Simulation summary

BaNpO4(OH)·H2O (P-1) by r2SCAN -> mean Bader charge (Ba) 1.69 e, mean Bader charge (Np) 2.94 e, mean Bader charge (O) -1.08 e, mean Bader charge (H) 0.61 e
Ga2TeSeS (Cc) by r2SCAN+rVV10 -> mean Bader charge (Ga) 1.01 e, mean Bader charge (Te) -0.43 e, mean Bader charge (Se) -0.73 e, mean Bader charge (S) -0.86 e
zirconium disilicide (Cmcm) by r2SCAN -> mean Bader charge (Zr) 1.43 e, mean Bader charge (Si) -0.71 e
Mg6AuGa2 (P-62m) by r2SCAN -> mean Bader charge (Mg) 1.47 e, mean Bader charge (Au) -3.50 e, mean Bader charge (Ga) -2.66 e
RbNaLiAs (R3m) by r2SCAN+rVV10 -> mean Bader charge (Rb) 0.68 e, mean Bader charge (Na) 0.76 e, mean Bader charge (Li) 0.86 e, mean Bader charge (As) -2.29 e
C14H12ClNO2 (P-1) by r2SCAN+rVV10 -> mean Bader charge (C) 0.17 e, mean Bader charge (H) 0.14 e, mean Bader charge (O) -1.24 e, mean Bader charge (N) -1.35 e, mean Bader charge (Cl) -0.26 e
Sc2BiTe (Pbcm) by r2SCAN+rVV10 -> mean Bader charge (Sc) 1.50 e, mean Bader charge (Bi) -1.59 e, mean Bader charge (Te) -1.42 e
La5Ni2Ge (I4/mcm) by r2SCAN -> mean Bader charge (La) 0.97 e, mean Bader charge (Ni) -1.47 e, mean Bader charge (Ge) -1.90 e
Cs2UW3O12 (P2/m) by r2SCAN+U -> mean Bader charge (Cs) 0.92 e, mean Bader charge (U) 2.86 e, mean Bader charge (W) 3.17 e, mean Bader charge (O) -1.18 e
HfV4Mn5 (P4/mmm) by r2SCAN -> mean Bader charge (Hf) 0.84 e, mean Bader charge (V) 0.55 e, mean Bader charge (Mn) -0.61 e
Ag2PbHgBr6 (R3) by r2SCAN+rVV10 -> mean Bader charge (Ag) 0.53 e, mean Bader charge (Pb) 1.20 e, mean Bader charge (Hg) 0.78 e, mean Bader charge (Br) -0.51 e
Zr2TiInO (P4/mmm) by r2SCAN -> mean Bader charge (Zr) 1.03 e, mean Bader charge (Ti) 0.85 e, mean Bader charge (In) -1.36 e, mean Bader charge (O) -1.55 e